Calculated properties

ordered Ag$_2$Sn$_{0.5}$Si$_{0.5}$S$_3$ in Cm by HSE06 hybrid DFT => a-axis lattice constant 7.151 Å, cell parameter along the b axis 11.95 Å, c lattice constant 7.166 Å, ρ 4.628 g/cm3, mean NN distance 2.328 Å, lattice angle β of the conventional cell 115.5 degrees
W$_5$Co in Cmmm, under uniaxial strain of -2.25% in the [100] direction by DFT (PBEsol) => DOS within ~0.2 eV of E$_F$ 0.846 states/eV per atom, DOS spin polarization near E$_F$ -30.78 %, maximum local spin moment 1.205 Bohr magnetons, elastic strain energy 7.641 meV/atom, σ (uniaxial, tension positive) -7.274 GPa